Crystal, Symmetry, System, experimental value, Theory, Remark, Result
rhombohedral TlNdS2, "R-3m, No. 166", -, -, r²SCAN, -, formation energy from the elements -1.69 eV per atom
Ni2Pd2Be, I4/mmm, "double counting: fixed, kelvin: 600", -, PBEsol+DMFT at 600 K with a fixed double counting, -, magnetic-ion share of the DMFT DOS at the gap edge where that share is smaller (0 if gapless or if a wide band sets the gap) 0.0 %
orthorhombic ThRu2B2, "Fddd, No. 70", -, -, PBEsol, -, net magnetic moment μ 0.00 μ_B/atom
tetragonal V3Co3Ni2Pt4, "I-4m2, No. 119", -, -, r²SCAN, -, mean atomic volume 12.8 Å³/atom
Mn3ZnC, Pm-3m, -, -, r²SCAN, the magnetic order is undecided, abs(P(EF)) 13 %; energy of the lowest non-ferromagnetic order relative to the ferromagnetic state 2 meV per magnetic atom
tetragonal Sc2Rh5AlB2, "P4/mbm, No. 127", -, -, r²SCAN, -, ρ 8.29 g/cm³; energy relative to competing phases -85 meV/atom; cohesive energy (E_coh) 6.14 eV per atom; DOS at EF 0.25 per eV per atom
sylvanite (AgAuTe4), -, -, "density = 8.161 g/cm³ (sylvanite, calculated from cell, X-ray cell)", r²SCAN, -, ρ 7.66 g/cm³; energy relative to competing phases -26 meV/atom; cohesive energy (E_coh) 2.65 eV per atom; DOS at EF 0.024 per eV per atom
orthorhombic RhPSe, "Pca2_1, No. 29", -, -, HISS, -, theoretical bandgap energy Eg from HISS 2.15 eV; theoretical Eg^dir − Eg (HISS) 0.47 eV